DFT results

| Compound | Case | Method | Remark | Common logarithm of the fraction of sites occupied by the intact molecule at equilibrium at 250 °C, disregarding reactions |
|---|---|---|---|---|
| amorphous SiO2 with 4.1 OH/nm² | trichloro(propyl)silane adsorbed, in-plane cell area 1.45 nm², pressure of the gas 10 Pa | transition-state theory on rev-vdW-DF2//r2SCAN+rVV10 | not checked against measurements; one patch of a glass that a learned potential made; the slab has a lower form | -7.0 |